crystal & system & method & remark & result \\
\hline
Si(100)-2×1:Cl, with a single Cl on every dimer atom & reaction Ru(PhEt)(Et-chd) → Ru(PhEt)* + Et-chd (Ru(PhEt)(Et-chd) = (1-ethyl-1,4-cyclohexadiene)(ethylbenzene)ruthenium), 1.18 nm² cell, gas at 10 Pa & transition-state theory on optB88-vdW//r2SCAN+rVV10 & r2SCAN+rVV10 missed its lab check on sticking probabilities; a lower path may exist; a spin crossing wasn't calculated; an electron probably moves on adsorption; crowded by its periodic images & Arrhenius activation energy of the reaction from the adsorbed state (250 °C) 1.99 eV; log10 of the rate constant of the reaction from the adsorbed state in s⁻¹ (250 °C) -5.3 \\
bare W(110) & reaction C8H18O3P* + H2 → OctPO3H2 + H* at a full inhibitor layer of octylphosphonic acid (bound by OctPO3H2 → PC8H18O3* + ½ H2; 5.4 per nm²), 1.48 nm² cell, gas at 10 Pa & transition-state theory on r2SCAN+rVV10 & this method missed its lab check on layers' densities and losses & Arrhenius activation energy of the reaction from the adsorbed state (250 °C) 1.05 eV; log10 of the prefactor of the reaction from the adsorbed state in s⁻¹ (250 °C) 12.8; log10 of the rate constant of the reaction from the adsorbed state in s⁻¹ (250 °C) 2.6; Arrhenius activation energy of desorption of the gaseous product (250 °C) 2.01 eV; log10 of the prefactor of desorption of the gaseous product in s⁻¹ (250 °C) 24.0; log10 of the rate constant of desorption of the gaseous product in s⁻¹ (250 °C) 4.7 \\
bare amorphous HfO$_2$ substrate & reaction HfCp(NMe2)3 → Hf(C5H5)(NMe2)2* + NMe2* (HfCp(NMe2)3 = (cyclopentadienyl)tris(dimethylamido)hafnium), 1.19 nm² cell, gas at 10 Pa & transition-state theory on rev-vdW-DF2//r2SCAN+rVV10 & this method missed its lab check on sticking probabilities; crowded by its periodic images; one patch of a glass that a learned potential made & Arrhenius activation energy of the reaction from the adsorbed state (250 °C) 0.24 eV; log10 of the rate constant of the reaction from the adsorbed state in s⁻¹ (250 °C) 11.4 \\
clean NiAl(110) surface & reaction Hf(MeCp)2Me(OMe) → C14H19HfO* + H* (by C-H scission; Hf(MeCp)2Me(OMe) = methoxo(methyl)bis(methylcyclopentadienyl)hafnium), 0.92 nm² cell, gas at 10 Pa & transition-state theory on r2SCAN+rVV10 & this method missed its lab check on sticking probabilities & Arrhenius activation energy of the reaction from the adsorbed state (250 °C) 0.82 eV; log10 of the prefactor of the reaction from the adsorbed state in s⁻¹ (250 °C) 12.7; log10 of the rate constant of the reaction from the adsorbed state in s⁻¹ (250 °C) 4.9; log10 of the reverse rate constant in s⁻¹ (250 °C) 5.4; log10 of the reaction probability per collision (250 °C) -4.6 \\
model Ru native oxide: disordered RuO$_2$ overlayer on Ru(0001), 3.8 OH per nm² & reaction C5H7O2* + H2 → Hacac + H* at a full inhibitor layer of acetylacetone (enol) (bound by Hacac + OH* → C5H7O2* + H2O; 2.5 per nm²), 1.57 nm² cell, gas at 10 Pa & transition-state theory on rev-vdW-DF2//r2SCAN+rVV10 & r2SCAN+rVV10 missed its lab check on layers' densities and losses; its electronic state is in doubt; may be too slow, as its settled product isn't used; one patch of a glass that a learned potential made & Arrhenius activation energy of the reaction from the adsorbed state (250 °C) 1.31 eV; log10 of the rate constant of the reaction from the adsorbed state in s⁻¹ (250 °C) -0.1; log10 of the reverse rate constant in s⁻¹ (250 °C) 6.0; Arrhenius activation energy of desorption of the gaseous product (250 °C) 1.18 eV; log10 of the rate constant of desorption of the gaseous product in s⁻¹ (250 °C) 6.6; log10 of the reaction probability per collision (250 °C) -13.0 \\
a-Al$_2$O$_3$ with an OH site density of 7.2 sites/nm² & reaction C4H11O3Si* + H2 → Si(nBu)(OH)3 + H* at a full inhibitor layer of butyltrihydroxysilane (bound by Si(nBu)(OH)3 + OH* → SiC4H11O3* + H2O; 3.6 per nm²), 1.11 nm² cell, gas at 10 Pa & transition-state theory on r2SCAN+rVV10 & this method missed its lab check on layers' densities and losses; one patch of a glass that a learned potential made; the slab has a lower form & Arrhenius activation energy of the reaction from the adsorbed state (250 °C) 2.16 eV; log10 of the prefactor of the reaction from the adsorbed state in s⁻¹ (250 °C) 8.9; log10 of the rate constant of the reaction from the adsorbed state in s⁻¹ (250 °C) -12.0; log10 of the reverse rate constant in s⁻¹ (250 °C) 8.0; Arrhenius activation energy of desorption of the gaseous product (250 °C) 1.15 eV; log10 of the prefactor of desorption of the gaseous product in s⁻¹ (250 °C) 20.4 \\
H/O/TiN(111) with a full O layer on the next-layer N sites and an H:O ratio of 1:3, H sitting on O & reaction O-H* + Hf(MeCp)2Me(OMe) → O-Hf(MeCp)2(OMe)* + CH4 (Hf(MeCp)2Me(OMe) = methoxo(methyl)bis(methylcyclopentadienyl)hafnium), 1.62 nm² cell, gas at 10 Pa & transition-state theory on optB88-vdW//r2SCAN+rVV10 & r2SCAN+rVV10 missed its lab check on sticking probabilities; a lower path may exist & Arrhenius activation energy of the reaction from the adsorbed state (250 °C) 0.90 eV; log10 of the rate constant of the reaction from the adsorbed state in s⁻¹ (250 °C) 3.7; log10 of the reverse rate constant in s⁻¹ (250 °C) -5.1; log10 of the reaction probability per collision (250 °C) -3.7 \\
(2×1)-O/Mo(110) with 1/2 ML of O at 3-fold sites & reaction [C4H9S]* + MoO2Cl2 → Cl* + [C4H9S]MoO2Cl at a full inhibitor layer of butanethiol (bound by BuSH → C4H9S* + ½ H2; 5.0 per nm²), less one molecule per cell,, 1.82 nm² cell, gas at 10 Pa & transition-state theory on optB88-vdW//r2SCAN+rVV10 & not checked against measurements; from a constrained structure, not a true saddle; the products lie above the transition state; the reference layer relaxed to a lower form; the top may be a constrained point on the way into the layer; with estimated vibrations & Arrhenius activation energy of the reaction from the adsorbed state (400 °C) 0.18 eV; log10 of the rate constant of the reaction from the adsorbed state in s⁻¹ (400 °C) 10.5; log10 of the reverse rate constant in s⁻¹ (400 °C) 11.4; log10 of the reaction probability per collision (400 °C) -5.8 \\
Cu(111) (clean surface) & reaction HfCp(NMe2)3 → Hf(C5H5)(NMe2)2* + NMe2* (HfCp(NMe2)3 = (cyclopentadienyl)tris(dimethylamido)hafnium) at a full inhibitor layer of octylphosphonic acid (bound by OctPO3H2 → PC8H18O3* + ½ H2; 5.4 per nm²), 1.48 nm² cell, gas at 10 Pa & transition-state theory on r2SCAN+rVV10 & not checked against measurements; a structure isn't fully relaxed; a surface atom is drawn up, over an unknown barrier; from a constrained structure, not a true saddle; its electronic state is in doubt; with estimated vibrations & Arrhenius activation energy of the reaction from the adsorbed state (250 °C) 4.37 eV; log10 of the prefactor of the reaction from the adsorbed state in s⁻¹ (250 °C) 9.8; log10 of the rate constant of the reaction from the adsorbed state in s⁻¹ (250 °C) -32.3; log10 of the reaction probability per collision (250 °C) -47.1 \\
Ge(100)-2×1:H, with a single H on every dimer atom & reaction Ge-H* + B2H6 → Ge-B2H5* + H2, 1.28 nm² cell, gas at 10 Pa & transition-state theory on r2SCAN+rVV10 & this method missed its lab check on sticking probabilities; a higher saddle may lie on the way; other bonds change too; the saddle may be that of another motion & Arrhenius activation energy of the reaction from the adsorbed state (250 °C) 1.24 eV; log10 of the prefactor of the reaction from the adsorbed state in s⁻¹ (250 °C) 11.7; log10 of the rate constant of the reaction from the adsorbed state in s⁻¹ (250 °C) -0.2; log10 of the reverse rate constant in s⁻¹ (250 °C) -1.6; log10 of the reaction probability per collision (250 °C) -13.7 \\
amorphous SiO2 with 4.1 OH per nm² & reaction O-H* + Co(iPr-amd)2 → O-Co(iPr-amd)* + HiPr-amd (Co(iPr-amd)2 = bis(N,N'-diisopropylacetamidinato)cobalt) at a full inhibitor layer of (dimethylamino)trimethylsilane (bound by SiMe3(NMe2) + H* → SiC3H9* + C2H7N; 2.8 per nm²), 1.45 nm² cell, gas at 10 Pa & transition-state theory on optB88-vdW//r2SCAN+rVV10 & not checked against measurements; a higher saddle may lie on the way; from a constrained structure, not a true saddle; one patch of a glass that a learned potential made; the slab has a lower form; the true top may be higher; with estimated vibrations & Arrhenius activation energy of the reaction from the adsorbed state (250 °C) 2.63 eV; log10 of the rate constant of the reaction from the adsorbed state in s⁻¹ (250 °C) -16.0; log10 of the reaction probability per collision (250 °C) -25.8 \\
Ru(0001) (clean surface) & reaction [C2H3O2]* + CoCp2 → C5H5* + [C2H3O2]Co(C5H5)* (CoCp2 = bis(cyclopentadienyl)cobalt) at a full inhibitor layer of acetic acid (bound by AcOH → C2H3O2* + ½ H2; 7.6 per nm²), 1.57 nm² cell, gas at 10 Pa & transition-state theory on optB88-vdW//r2SCAN+rVV10 & not checked against measurements; from a constrained structure, not a true saddle; with estimated vibrations & Arrhenius activation energy of the reaction from the adsorbed state (250 °C) 5.28 eV; log10 of the rate constant of the reaction from the adsorbed state in s⁻¹ (250 °C) -39.2; log10 of the reaction probability per collision (250 °C) -52.4 \\